Calculated properties

Co6SiGe3 (Cm), -2.4% uniaxial strain along [001] by PET-OMAD-S (machine-learned potential) -> strain energy Es 5.474 meV per atom, applied uniaxial stress (σ > 0 for tension) -6.099 GPa
ordered HgS₀.₆Se₀.₄ (Cm), +2.4% strain along the [010] axis, no transverse cell relaxation by Stillinger-Weber (force field) -> strain energy Es 4.311 meV per atom, applied uniaxial stress (σ > 0 for tension) 2.159 GPa
FeBi₂F₈ (C2/m), (001)-plane biaxial strain: +0.5% by PET-OMat-S (machine-learned potential) -> strain energy Es 0.263 meV per atom, average in-plane normal stress (+ tensile, − compressive) 0.553 GPa
Hf₂W₇ (P3̄m1), biaxially strained by -3% in the (0001) plane, cell otherwise fixed by r2SCAN (remark: doubtful) -> strain energy Es 55.41 meV per atom
Mg₂ZnBN₃ (P6₃/mmc), biaxially strained by -2.25% in the (0001) plane, cell otherwise fixed by PET-OMat-S (machine-learned potential) -> strain energy Es 11.10 meV per atom, average in-plane normal stress (+ tensile, − compressive) -6.665 GPa
Pb₃Sn₂SSe₄ (R3m), (0001)-plane biaxial strain: -3% by MACE-MPA-0 (machine-learned potential) -> strain energy Es 9.089 meV per atom, average in-plane normal stress (+ tensile, − compressive) -1.699 GPa
KNaCu2TeSe (P-3m1), +1.8% shear strain between [11-20] and [1-100] by PET-MAD-S 1.6 (machine-learned potential) -> strain energy Es 0.808 meV per atom, shearing stress 0.592 GPa
LiLa₂TaO₆ (P2₁/c), shear strain of +1.2% between the [100] and [010] directions by r2SCAN+SOC -> strain energy Es 0.282 meV per atom, shearing stress 0.582 GPa
CoPtNi₂Si₄ (Pm), uniaxial [100] strain of -1% by PBEsol (remark: doubtful) -> strain energy Es 0.721 meV per atom
In₃Ga₄Sb₃As₄ (R3m), (101̄0)-plane biaxial strain: -3% by PET-MAD-S 1.6 (machine-learned potential) -> strain energy Es 17.63 meV per atom, average in-plane normal stress (+ tensile, − compressive) -3.435 GPa
rutile GeO₂ (P4₂/mnm), uniaxial [100] strain of +1% by rigid-ion Morse (force field) -> strain energy Es 0.970 meV per atom, applied uniaxial stress (σ > 0 for tension) 3.300 GPa
Ag2CuInS4 (I-42m), +0.8% biaxial strain in the (001) plane by PET-OMat-S (machine-learned potential) -> strain energy Es 0.358 meV per atom, average in-plane normal stress (+ tensile, − compressive) 0.320 GPa
Ni₇Ge (P6̄m2), (0001)-plane biaxial strain: +3.6% by r2SCAN (remark: doubtful) -> strain energy Es 29.09 meV per atom, average in-plane normal stress (+ tensile, − compressive) 11.26 GPa
Pb₆STe₅ (C2/m), biaxially strained by +2% in the (010) plane, cell otherwise fixed by PET-OMat-S (machine-learned potential) -> strain energy Es 7.307 meV per atom, average in-plane normal stress (+ tensile, − compressive) 1.659 GPa
As4S3Te3, sheet, +1.5% biaxial strain in its plane by MACE-MPA-0 (machine-learned potential) -> strain energy Es 1.525 meV per atom, avg. in-plane σ2D (tension > 0) 0.560 N/m
Y2Pt2In (P4/mbm), +1.5% biaxial strain in the (001) plane by SevenNet-l3i5 (machine-learned potential) -> strain energy Es 3.310 meV per atom, average in-plane normal stress (+ tensile, − compressive) 1.580 GPa
Hg₄Zn₄SeSTe₆ (P1), (001)-plane biaxial strain: +3.6% by r2SCAN -> strain energy Es 18.43 meV per atom, average in-plane normal stress (+ tensile, − compressive) 2.679 GPa
Cu₄Zn₂SiGeS₈ (C2), +3% strain along the [010] axis, no transverse cell relaxation by MACE-MPA-0 (machine-learned potential) -> strain energy Es 5.053 meV per atom, applied uniaxial stress (σ > 0 for tension) 2.834 GPa
Ba3Ni2O6 (I4/mmm), -1.6% biaxial strain in the (100) plane by MACE-MPA-0 (machine-learned potential) -> strain energy Es 3.638 meV per atom, average in-plane normal stress (+ tensile, − compressive) -2.324 GPa
La₆CoSn₂ (P6̄2m), (0001)-plane biaxial strain: -1.5% by PET-OMat-S (machine-learned potential) -> strain energy Es 1.896 meV per atom, average in-plane normal stress (+ tensile, − compressive) -0.729 GPa
NbMoPt6 (P4/mmm), -1% biaxial strain in the (001) plane by PET-OMat-S (machine-learned potential) -> strain energy Es 3.224 meV per atom, average in-plane normal stress (+ tensile, − compressive) -3.352 GPa
Ba₃SrTa₂O₉ (P6₃/m), (0001)-plane biaxial strain: +1.6% by PBEsol -> strain energy Es 3.970 meV per atom, average in-plane normal stress (+ tensile, − compressive) 2.540 GPa
ZrMo2O8 (P-3m1), +2% uniaxial strain along [1-100], other dimensions held by r2SCAN+D3(BJ) -> strain energy Es 1.996 meV per atom, applied uniaxial stress (σ > 0 for tension) 2.529 GPa
SiO2 (Cc), +1.5% biaxial strain in the (001) plane, other dimensions held by MACE-MPA-0 (machine-learned potential) -> strain energy Es 1.627 meV per atom, average in-plane normal stress (+ tensile, − compressive) 1.083 GPa